Simulation summary

compound, space group, functional, result
Y8Ge3CTe4, "R-3m, No. 166", r²SCAN+rVV10, mean Y Bader volume 16.2 Å³; mean Ge Bader volume 34.5 Å³; mean C Bader volume 25.1 Å³; mean Te Bader volume 39.8 Å³
Heusler TiMnCo2, "Fm-3m, No. 225", DFT (r2SCAN), CIELAB lightness L* 79; CIE a* 1; color parameter b* -3; C* 3
Y2Ni2Au, "P4/mbm, No. 127", DFT (r2SCAN), K0 98 GPa
Cs2TaNiSe4, C2/c, r²SCAN+rVV10 shifted to the HSE06 gap, refractive index n in the crystallographic c direction at λ = 589 nm 2.10; refractive index at 589 nm normal to the bc plane 2.21; RI at 589 nm (along b) 2.40
ScMnRuAl, F-43m, DFT (r2SCAN), C11 217 GPa; C12 93.1 GPa; C44 101 GPa
BaZnCo2F8, "P-1, No. 2", r²SCAN+U, largest local spin moment inside an integration sphere 2.58 Bohr magnetons
Ag4AuGa4, "I4/mmm, No. 139", DFT (r2SCAN), formation energy per atom 0.02 eV/atom
CeMnIrO6, "P-31c, No. 163", r²SCAN+U, Mn magnetic moment 4.02 Bohr magnetons; Ir magnetic moment -0.91 Bohr magnetons; O magnetic moment -0.19 Bohr magnetons
Ir2Ga, "P2/m, No. 10", DFT (r2SCAN), Ir 5d electron count per atom (filled states) 7.9; Ir 5d-band center vs. EF (occupied states) -3.25 eV; Ga 4s electron count per atom (filled states) 1.0; Ga 4s-band center vs. EF (occupied states) -8.11 eV; Ga 4p electron count per atom (filled states) 2.2; Ga 4p-band center vs. EF (occupied states) -4.99 eV
La8AsSe3S4, "R-3m, No. 166", r²SCAN+rVV10, NN La–S separation 2.92 angstrom; NN La–As separation 3.02 angstrom; NN La–Se separation 3.06 angstrom
C3H8Cl5N2NaO2Os, "P-1, No. 2", r²SCAN+rVV10, mean Na Bader volume 8.7 Å³; mean Os Bader volume 13.4 Å³; mean C Bader volume 10.1 Å³; mean O Bader volume 19.3 Å³; mean N Bader volume 10.8 Å³; mean H Bader volume 3.8 Å³
La2IrPt, "P2_1/m, No. 11", DFT (r2SCAN), La 5d electron count per atom (filled states) 2.1; La 5d-band center vs. EF (occupied states) -2.72 eV; La 4f electron count per atom (filled states) 0.2; La 4f-band center vs. EF (occupied states) -2.13 eV; Ir 5d electron count per atom (filled states) 8.1; Ir 5d-band center vs. EF (occupied states) -2.22 eV